Task: estimate the r2SCAN result for rhombohedral Ni$_{3}$Fe$_{2}$Te$_{2}$O$_{12}$ (R3).
Answer: formation energy per atom -1.25 eV per atom

Q: What does PBE give for cubic Ta$_{7}$Ge (Im$\bar{3}$m)?
A: The formation energy per atom is -0.06 eV per atom.

Q: What does PBE give for tetragonal Mn$_{2}$RuP$_{2}$ (P4$_{2}$/nmc)?
A: The formation energy per atom is -0.47 eV per atom.

Task: estimate the r2SCAN0 result for cubic beryllium chloride (Pa$\bar{3}$).
Answer: formation energy per atom -1.66 eV per atom
Measurements on BeCl2 (α) find a formation enthalpy of -490 kJ/mol (single crystal, 298 K).

Q: What does r2SCAN+U give for Mn₂TiMoO₆ (P1, triclinic)?
A: The formation energy per atom is -2.40 eV per atom.

Q: What does r2SCAN give for hexagonal Na$_{2}$CdSi (P6$_{3}$/mmc)?
A: The formation energy per atom is -0.10 eV per atom.

Q: What does r2SCAN+rVV10 give for orthorhombic rubidium triiodide (Pnma)?
A: The formation energy per atom is -0.91 eV per atom.
In the lab, it shows a formation enthalpy of -345 kJ/mol (orthorhombic).

Q: What does r2SCAN give for orthorhombic BaMnAs$_{2}$ (Pmm2)?
A: The formation energy per atom is -0.94 eV per atom.

Q: What does HSE06 give for tetragonal thallium(I) fluoride (P4/nmm)?
A: The formation energy per atom is -1.74 eV per atom.
As measured, TlF (Pbcm) has a formation enthalpy of -324.7 kJ/mol (298 K).

Q: What does PBE give for LiMnAs (P4/nmm)?
A: The formation energy per atom is -0.50 eV per atom.

Task: estimate the r2SCAN result for Sc2RhIr4AlB2 (Cmmm).
Answer: formation energy per atom -0.92 eV per atom

Task: estimate the PBE result for TmPd4In3 (P4/mmm).
Answer: formation energy per atom -0.66 eV per atom

Q: What does r2SCAN+U+rVV10 give for rhombohedral InVCl$_{3}$ (R$\bar{3}$)?
A: The formation energy per atom is -1.31 eV per atom.

Q: What does r2SCAN give for LiBrO4 (I-4)?
A: The formation energy per atom is -0.33 eV per atom.

Task: estimate the r2SCAN result for FeCr3S6 (P31m).
Answer: formation energy per atom -0.88 eV per atom

Q: What does r2SCAN give for trigonal GdYbO$_{2}$F (P$\bar{3}$m1)?
A: The formation energy per atom is -3.65 eV per atom.

Q: What does PBE give for monoclinic CaBeSiO$_{4}$ (Cc)?
A: The formation energy per atom is -2.92 eV per atom.

Q: What does r2SCAN give for orthorhombic Pb$_{2}$ReTcO$_{6}$ (Imma)?
A: The formation energy per atom is -1.48 eV per atom.

Q: What does r2SCAN give for Na2MnGeS4 (I-4)?
A: The formation energy per atom is -1.02 eV per atom.

Q: What does PBE give for LiSi2B (P42/ncm)?
A: The formation energy per atom is -0.06 eV per atom.

Q: What does PBE give for tetragonal Sr$_{2}$CoH$_{5}$ (P4/nmm)?
A: The formation energy per atom is -0.46 eV per atom.

Q: What does r2SCAN+D4 give for Bi2O2Te (P-3m1)?
A: The formation energy per atom is -0.89 eV per atom.

Task: estimate the r2SCAN result for monoclinic Lu$_{2}$AuO$_{2}$Br$_{3}$ (P2$_{1}$/m).
Answer: formation energy per atom -2.29 eV per atom

Task: estimate the PBE result for trigonal LiCrTe$_{2}$ (P$\bar{3}$m1).
Answer: formation energy per atom -0.52 eV per atom

Q: What does r2SCAN give for KCr2SbO6 (P63/mcm)?
A: The formation energy per atom is -2.06 eV per atom.

Task: estimate the r2SCAN+rVV10 result for rhombohedral VMoF$_{6}$ (R$\bar{3}$).
Answer: formation energy per atom -2.96 eV per atom

Task: estimate the PBE result for tetragonal Ba$_{2}$FeTiO$_{6}$ (I4/mmm).
Answer: formation energy per atom -2.48 eV per atom

Q: What does r2SCAN+rVV10 give for tetragonal CsBaCl$_{3}$ (P4/nmm)?
A: The formation energy per atom is -2.69 eV per atom.

Task: estimate the r2SCAN+rVV10 result for rhombohedral K$_{4}$H$_{2}$Se (R$\bar{3}$m).
Answer: formation energy per atom -0.66 eV per atom

Task: estimate the r2SCAN+U+rVV10 result for rhombohedral nickel trihydroxide (R3).
Answer: formation energy per atom -1.02 eV per atom
In experiments on Ni(OH)3 (phase not stated), the formation enthalpy is -669 kJ/mol (298 K, precipitated).

Task: estimate the r2SCAN+D4 result for Bi2AlS2Br5 (P-1).
Answer: formation energy per atom -0.87 eV per atom

Q: What does r2SCAN give for Hf2ON2 (P-3m1)?
A: The formation energy per atom is -2.31 eV per atom.